DFT results

orthorhombic FeTiSi [Pnma, #62] by r²SCAN => field gradient Vzz (Si) -0.28 ×10²¹ V/m², field gradient's asymmetry (Si) 0.67
rhombohedral Bi2TlLiO6 [R3, #146] by r²SCAN => field gradient Vzz (Li) 0.103 ×10²¹ V/m², field gradient's asymmetry (Li) 0.00, quadrupole coupling size (Li) 0.100 MHz, highest NQR line (Li) 0.050 MHz, field gradient Vzz (Tl) 15.8 ×10²¹ V/m², field gradient's asymmetry (Tl) 0.00
tetragonal Pd4MgCa2Ge3 [P-4m2, #115] by r²SCAN => field gradient Vzz (Ca) 0.90 ×10²¹ V/m², field gradient's asymmetry (Ca) 0.35, quadrupole coupling size (Ca) 0.888 MHz, highest NQR line (Ca) 0.188 MHz, field gradient Vzz (Mg) 0.33 ×10²¹ V/m², field gradient's asymmetry (Mg) 0.00
Hf4InGeC2 [P-6m2] by r²SCAN => field gradient Vzz (In) -25.0 ×10²¹ V/m², field gradient's asymmetry (In) 0.00, quadrupole coupling size (In) 467 MHz, highest NQR line (In) 77.9 MHz, field gradient Vzz (Ge) -20.8 ×10²¹ V/m², field gradient's asymmetry (Ge) 0.00
YScCS [P63mc] by r²SCAN => field gradient Vzz (Y) 0.00 ×10²¹ V/m², field gradient Vzz (Sc) 0.156 ×10²¹ V/m², field gradient's asymmetry (Sc) 0.00, quadrupole coupling size (Sc) 0.832 MHz, highest NQR line (Sc) 0.178 MHz, field gradient Vzz (C) 0.33 ×10²¹ V/m²
tetragonal AgCuSrSi2 [I-4m2, #119] by r²SCAN => field gradient Vzz (Sr) 1.60 ×10²¹ V/m², field gradient's asymmetry (Sr) 0.00, quadrupole coupling size (Sr) 11.8 MHz, highest NQR line (Sr) 1.97 MHz, field gradient Vzz (Cu) -0.37 ×10²¹ V/m², field gradient's asymmetry (Cu) 0.00
orthorhombic GaZnCu2Y [Imm2, #44] by r²SCAN => field gradient Vzz (Y) 3.65 ×10²¹ V/m², field gradient's asymmetry (Y) 0.26, field gradient Vzz (Zn) 1.40 ×10²¹ V/m², field gradient's asymmetry (Zn) 0.89, quadrupole coupling size (Zn) 4.13 MHz, highest NQR line (Zn) 1.11 MHz
tetragonal CuNa2RbS2 [I4/mmm, #139] by r2SCAN+rVV10 => field gradient Vzz (S) 3.59 ×10²¹ V/m², field gradient's asymmetry (S) 0.00, quadrupole coupling size (S) 6.03 MHz, highest NQR line (S) 3.02 MHz